Simulation summary

| Compound | Space group | Case | Theory | Remark | mh* (harmonic average over directions) [mₑ] |
|---|---|---|---|---|---|
| ScTl5S4 | C2/m | free-standing 2D crystal, 2 ML | LDA | doubtful: the cells may differ in a second way, such as a distortion that only some of them made, so their differences needn't come from the stated change | 0.326 |